Na2UO3 (010) (C2/m) (15.3 Å thick) was studied in r²SCAN, where its surface energy equals 1.2 J/m².

Within r²SCAN, Zr4CSb2As (11-20) (P-3m1) (5.4 Å thick) is found to have a surface energy of 1.5 J/m².

Within r²SCAN+D3(BJ)-ATM, the (110) surface of Sr2Ca2In2N (I41/amd) (7.3 Å film) (remark: doubtful: it includes the strain energy of another functional's geometry) is found to have a surface energy of 0.9 J/m².

Ca2RhGeSn (010) (C2/m) (4.4 Å thick) was studied in PET-MAD-S 1.6 (machine-learned potential), where its surface energy equals 1.0 J/m².

Within PET-OMAD-S (machine-learned potential), Mg3Y2Sc (110) (P4/mmm) (7.8 Å thick) is found to have a surface energy of 0.9 J/m².

Within HSE, InAl8 (100) (I4/mmm) (13.2 Å thick) (remark: doubtful: it includes the strain energy of another functional's geometry) is found to have a surface energy of 0.9 J/m².

Within HSEsol, MnIr4 (001) (I4/m) (5.7 Å thick) (remark: not the ground state; doubtful: it includes the strain energy of another functional's geometry) is found to have a surface energy of 3.2 J/m².

Within GGA-PBEsol, the (100) surface of Sc2Pt5Zn (Pbam) (5.6 Å film) is found to have a surface energy of 2.2 J/m².

The (100) surface of CaCo2B2N (I4/mmm) (3.4 Å film) was studied in r²SCAN+rVV10, where its surface energy equals 2.3 J/m².

Ta4W3Mo4 (110) (C2/m) (8.9 Å thick) was studied in EAM (force field), where its surface energy equals 2.4 J/m².

The (100) surface of Al2PAs (Pmn21) (3.9 Å film) was studied in GGA-PBEsol, where its surface energy equals 0.7 J/m².

Within GGA-PBEsol, Co2WSi2 (100) (I4/mmm) (5.3 Å thick) is found to have a surface energy of 2.6 J/m².